Calculated properties

When the Mo7Nb (101) surface (No. 123) (terminated by half a plane of NbMo over 2 Mo) is calculated with r2SCAN meta-GGA, the surface energy is 3.30 J/m².

When the (001) surface of ottemannite Sn2S3 (Pnma) (ending in S over Sn) is calculated with r²SCAN+rVV10, the surface energy is 0.22 J/m².

We ran r2SCAN meta-GGA on the (100) surface of BaLaCuS3 (Pnma) (ending in S over S (out of LaS), La (out of LaS) and Cu) and found that its surface energy is 0.80 J/m².

We ran r2SCAN meta-GGA on the PtSe (101) surface (No. 131) (terminated by Se over 2 Pt) and found that its surface energy is 0.74 J/m².

When the UNBr (001) surface (No. 129) (terminated by Br over U) is calculated with r²SCAN+rVV10, the surface energy is 0.21 J/m².

We ran r2SCAN meta-GGA on the Nb2Ca4O9 (10-3) surface (No. 14) (terminated by O over CaNb2O4) and found that its surface energy is 0.99 J/m².

When the GaLaSrS4 (010) surface (No. 11) (terminated by S over SrLaGaS2) is calculated with r²SCAN+rVV10, the surface energy is 0.53 J/m².

We ran r2SCAN meta-GGA on the TaZr3C4 (110) surface (No. 221) (terminated by half a plane of Zr2C2 over ZrTaC2) and found that its surface energy is 2.40 J/m².

We ran r²SCAN+rVV10 on the (010) surface of K3CeP2S8 (P21/c) (ending in K over K and S) and found that its surface energy is 0.23 J/m².

When the Mo2Sr5N7 (111) surface (No. 2) (terminated by Sr over Sr and N) is calculated with r2SCAN meta-GGA (remark: The ionisation energy lies outside the usual range, so it may be wrong), the surface energy is 0.79 J/m².

We ran r2SCAN meta-GGA on the (010) surface of kröhnkite (Na2Cu(SO4)2·2H2O) (terminated by H over O) and found that its surface energy is 0.28 J/m².

When the ScSe2 (201) surface (No. 12) (terminated by Se over Se and Sc) is calculated with r2SCAN meta-GGA, the surface energy is 0.50 J/m².

We ran r2SCAN meta-GGA on the Al2Au2Sm (100) surface (No. 129) (terminated by Al2Au2Sm over Al2Au2Sm) and found that its surface energy is 1.38 J/m².

When the (100) surface of rock-salt LaTe (Fm-3m) (ending in LaTe over LaTe) is calculated with r²SCAN+rVV10, the surface energy is 0.57 J/m².

When the InZn2AgTe4 (101) surface (No. 121) (terminated by half a plane of Ag over Te) is calculated with r²SCAN+rVV10, the surface energy is 0.48 J/m².

When the Al5AuPtSr (100) surface (No. 44) (terminated by Al5AuPtSr over Al5AuPtSr) is calculated with r2SCAN meta-GGA, the surface energy is 1.23 J/m².